DFT results

At the optB88-vdW//r2SCAN+rVV10 level, (cyclopentadienyl)tris(dimethylamido)hafnium adsorbed on a full inhibitor layer of hexanethiol (bound by HexSH + OH* → C6H13S* + H2O; 4.2 per nm²) on amorphous HfO2 surface bearing 6.7 OH groups per nm² (1.19 nm² cell) (remark: not checked against measurements; one patch of a glass that a learned potential made) shows a molecular adsorption energy (negative if bound) of -0.97 eV.

At the PBE0-D3(BJ)//ωB97X-D3(BJ) level, the gas-phase electron-impact dissociative ionization e + Ti(CF3)Cl3 → TiCl3⁺ + CF3 + 2e (remark: not checked against measurements) shows a thermochemical threshold energy at 0 K of 10.82 eV.

According to r2SCAN-D4//ωB97X-D3(BJ), the gas-phase dissociative ionization e⁻ + HfCl2(OiPr) → HfCl2 + OiPr⁺ (rearranged) + 2 e⁻ (remark: not checked against measurements) has a thermochemical threshold energy at 0 K of 11.10 eV.

According to HSE06, an O vacancy with added N near the interface of amorphous HfO2 on amorphous In3GaZn2O8 (0.1 Å into the amorphous HfO2 from interface 1) (remark: one site in one model; shallow levels aren't counted; includes a wider rearrangement of the stack) has a stable charge with the Fermi level at the VBM of amorphous In3GaZn2O8 of 4 e and a stable charge with the Fermi level at the CBM of amorphous In3GaZn2O8 of -1 e.

At the LAK with a full core hole on r2SCAN geometries level, an O atom (neighbours Zn at 1.92 Å (which has 4 O), In at 2.13 Å (5 O), Ga at 2.16 Å (4 O), In at 2.21 Å (6 O); 2.45 Å from the defect) at an O vacancy (charge 0; the missing O was bonded to 2 Ga and 1 Zn; nearest metals Ga at 1.6 Å, Ga at 1.6 Å, Zn at 2.4 Å, Zn at 3.2 Å and Zn at 3.6 Å) in amorphous mixed oxide of indium, gallium and zinc in the atomic proportions 1:1:2 (1 eV broadening, energy scale calibrated to ZnO's measured peak) (remark: such values missed their lab check; a learned potential made the glass) shows an onset of the O K-edge absorption (where the cross-section reaches 0.25 Mb) of 531.85 eV, a centroid of the O K-edge absorption (over 528 to 548 eV) of 538.28 eV, a peak energy of the O K-edge absorption (1st of 2 peaks) of 533.3 eV and a peak energy of the O K-edge absorption (2nd of 2 peaks) of 538.7 eV.

At the rev-vdW-DF2 level, NH overlayer on HfN(100) with both Hf and N exposed (1.03 nm² cell) (remark: not checked against measurements; at best metastable in rev-vdW-DF2; the program warned about an electronic state; may be far too high, as forms that rebuild the surface were set aside) shows a mean formation energy per adsorbate (5.8 per nm², against NH3(g) and H2(g)) of -0.17 eV.

According to RPBE + defect scattering theory, W_Ni in Ni2Si (Pnma) (the 4c Ni site whose nearest neighbor is Si at 2.29 Å) (remark: not checked against measurements) has a residual resistivity in the dilute limit (averaged over directions) of 36.0 μΩ cm per at.%.

At the optB88-vdW//rev-vdW-DF2 level, the reaction W((CH3)3CN)2(N(CH3)2)2(g) + Si2H6(g) → WSi2(s) + 2 CH3C(CH2)CH3(g) + 2 CH3NCH2(g) + 2 H2(g) + 2 NH3(g) (remark: this method missed its lab check, putting depositions too far uphill) shows an electronic reaction energy of 1.89 eV, a reaction free energy with each gas at 1 bar (200 °C) of -2.40 eV, a reaction free energy with each gas at 1 bar (300 °C) of -3.23 eV and a reaction free energy with each gas at 1 bar (400 °C) of -4.07 eV.

According to PBEsol, a rutile TiO2 supercell (8 formula units) with 3 Ce substituting for Ti (one quasi-random cell, stress-free, space group C2, the ideal rutile cell's axes a ≤ b, single domain at 0 K and fixed strain) (remark: the same calculation in r2SCAN+rVV10 missed its lab check; the cell is polar, so this may be a frozen ferroelectric's response; undoped rutile TiO2 comes out much too soft) has a lowest principal static permittivity of 28.6, a middle principal static permittivity of 58.8 and a highest principal static permittivity of 59.9.

According to PBEsol ΔSCF on HSE06 geometries, a Ga atom (bonded to 1 H at 1.60 Å and 3 N at 1.95 to 1.96 Å; 2.3 Å from the defect's centre; 0.7 Å into the GaN from the interface at the Ga face (0001) of GaN) at an N vacancy (charge -1; 1.5 Å into the amorphous Si3N4 from the interface at the Ga face (0001) of GaN) in a stack of GaN/Si3N4 heterostructure formed on the polar surfaces of GaN (remark: atoms' shifts narrowly missed their lab check; one small model of the interface; a bond of the stack has broken) has a core-level Ga 2p binding-energy shift (relative to the mean line inside the GaN without the defect) of -0.46 eV, an initial-state part of the Ga 2p shift (relative to the mean line inside the GaN without the defect) of -0.30 eV and a final-state (screening) part of the Ga 2p shift (relative to the mean line inside the GaN without the defect) of -0.16 eV.

At the rev-vdW-DF2 level, the reaction MoF2* → MoF* + F* on Mo(110) precovered with 3.6 F per nm² (1.12 nm² cell) (remark: this method puts whole depositions too far uphill) shows a reaction energy (each species adsorbed separately) of 0.24 eV.

According to r2SCAN-D4//ωB97X-D3(BJ), gaseous MgH(NHMe) (name: hydrido(methylamido)magnesium) (remark: not checked against measurements) has a vertical ionization energy of 7.86 eV, an adiabatic ionization energy of 7.57 eV, an adiabatic electron affinity of 0.36 eV and an anion vertical detachment energy of 0.84 eV.

According to r2SCAN on r2SCAN+rVV10 geometries, a surface Si atom (bonded to 4 Ni and Si, and to C of the adsorbate; 0.1 Å above the adsorbate-free surface's top heavy atom) beside intact adsorbed EtCOOH on clean (010) face of orthorhombic NiSi (Pnma, shortest axis b) (coverage 0.89 per nm²) (remark: the thin slab distorts; the surface is metastable, as it has a lower form; at best metastable, as a reacted form is lower; a bond of the surface opens) has a Bader charge of Si (ground state) of 0.89 e and a Bader charge of Si (with the core hole, counting its charge) of -0.08 e.

According to r2SCAN+rVV10, a free-standing rutile (P42/mnm) SnO2(101) slab with 6 cation layers (in-plane lattice relaxed, with areas as cut, bare) (remark: the same calculation in HSE06 missed its lab check; the k-mesh can miss a band edge) has an ionisation energy (from the bulk band edge, mean of both faces) of 7.81 eV.

According to HSE06, the Mg_Al–H_i pair in α-Al2O3 (charge +1, spin 1/2, about C1 symmetry, nucleus: Mg with 6 O at 1.89 to 2.22 Å, part of the defect, 3.34 Å from the atom with the most spin) (remark: this charge is never the stable one) has a quadrupole coupling eQVzz/h of ²⁵Mg of 14.3 MHz, a field-gradient asymmetry η of 0.32 and a net spin on the atom (in its Voronoi cell) of -0.001 electrons.

At the ωB97M(2)//PBE0-D3(BJ) level, the gas-phase reaction SnMe3(O2CH) → SnHMe3 + CO2 (remark: not checked against measurements) shows an activation enthalpy at 298 K (one step) of 170.2 kJ/mol.